gas-phase reaction NiCl2 + CH3SH → Ni(CH3S)Cl + HCl | ωB97X-D3(BJ) | new Ni–S bond length in the first product: 2.10 Å | Mayer bond order (MBO) of the newly formed Ni–S bond in the first product: 1.25 | Hirshfeld atomic charge of nickel in product 1: 0.35 e | distance between the newly bonded H and Cl atoms in the second product: 1.28 Å | Mayer's bond order for the new hydrogen-chlorine bond in the second-listed product: 0.99